Task: estimate the RPBE result for the (001) facet of monoclinic Cu₂AgCo₂ (space group C2/m) (film thickness 4.3 Å).
Answer: density of electronic states g(E) within roughly 0.2 eV on either side of the Fermi level 0.853 states/eV per atom, electron spin polarization in an energy window around EF -63.17 % and largest local spin magnetic moment μ_spin 1.879 μB

Task: estimate the PBEsol result for the (010) surface of PbSi3CGe3 (space group Cm) (3.8 Å film) (remark: doubtful).
Answer: density of electronic states g(E) within roughly 0.2 eV on either side of the Fermi level 0.347 states/eV per atom

Q: What does r²SCAN give for the (010) surface of VMoH (space group Cm) (4.7 Å film)?
A: The density of electronic states g(E) within roughly 0.2 eV on either side of the Fermi level is 0.828 states/eV per atom.

Task: estimate the PBE result for the (001) facet of marcasite FeTe₂ (film thickness 9.6 Å) (remark: doubtful).
Answer: density of electronic states g(E) within roughly 0.2 eV on either side of the Fermi level 0.717 states/eV per atom